Simulation summary

When a sheet of SnGeSe2 (Pmc21) (number of layers: 3) is calculated with rVV10, the average distance from each atom to its closest neighbor is 2.671 Å, the thickness d from the bottommost to the topmost atom is 14.35 Å and the avg. interlayer spacing is 5.761 Å.
When InGaAlP3 (Cm) is calculated with SevenNet-0+D3(BJ) (machine-learned potential), the bulk modulus B_0 is 81 GPa.
We ran DFT-PBEsol on SnSi5 (Pm) and found that its density is 3.241 g/cc, its average distance from each atom to its closest neighbor is 2.388 Å, its unit-cell edge length a is 6.883 Å, its lattice parameter b is 3.966 Å, its c-axis lattice parameter is 9.728 Å and its lattice parameter β (conventional cell) is 90.21 deg.
When the (11-20) face of MgGeN2 (R3m) (thickness t = 4.8 Å) is calculated with PET-OMat-S (machine-learned potential), the surface energy per unit area is 1.29 J/m2.
When a gallium atom occupying a silicon lattice site in Zn2SiO4-II (1 out of 4) is calculated with DFT (LDA), the computed largest gap near E_F is 2.800 eV and the computed occupied-unoccupied gap is 0.000 eV. Measurements on undoped Zn2SiO4 (willemite, R-3) find a band gap of 5.4 eV.
When the (001) face of B20 CoSi (thickness t = 4.4 Å) is calculated with DFT-r2SCAN, the WF is 4.69 eV. Experimentally, CoSi (P213) has a work function of 4.87 eV (polycrystal).
When the (001) surface of W (Pm-3n) (3.1 Å film) is calculated with DFT-PBE, the WF is 3.89 eV. When W (Im-3m) is measured, the work function is 4.5 eV (single crystal, (001) face, photoemission).
When a sheet of SnSSe (P63mc) (layer count 1) is calculated with PET-OMat-S+D3(BJ) (machine-learned potential), the cleavage energy is 0.35 J/m2.